HfZrO4 [Pc], Y on Zr's site next to a vacancy of O, on the O site with 1 Hf + 2 Zr neighbours at a mean 2.11 Å, net spin 0 μB at charge +1 and 1 μB at charge 0 by r2SCAN (remark: such barriers missed their lab check, and real ones can be far lower) → Marcus activation energy for electron capture by the defect in charge state +1 0.02 eV
5-atom bismuth nucleus on the clean TiC(100) surface, no chemical reaction with the support by RPBE (remark: the same calculation in r2SCAN+rVV10 missed its lab check; a larger cell may hold a lower, longer shape) → energy of the non-flat (heaped or upright) geometry referenced to the flat-lying geometry 0.93 eV
monoclinic HfO2 [P21/c], Al on Hf's site next to Ti on Hf's site, charge 0, spin 1/2, about C1 symmetry, nucleus: Hf with 7 O at 2.04 to 2.26 Å, 3.65 Å from the atom with the most spin by DD-PBE0 on HSE06 geometries (remark: a lower, rearranged state exists; the isotropic part lacks core polarization) → isotropic component of the ¹⁷⁷Hf hyperfine tensor -1.28 MHz, dipolar ¹⁷⁷Hf hyperfine coupling constant T (A∥ = a_iso + 2T) -0.06 MHz
the reaction Co(CH2CHCH2)(CO)3* + H* → Co(CO)3* + CH3CHCH2* on Co/Si-terminated CoSi(100) precovered with 15.4 H per nm², 1.56 nm² cell by rev-vdW-DF2 (remark: this method missed its lab check on clean surfaces' barriers; an adsorbed state may be short-lived; the barrier may be too low, as DFT didn't follow the whole path; only an estimate, as no saddle converged; further bonds break past the saddle) → barrier height from the separately adsorbed reactants 0.95 eV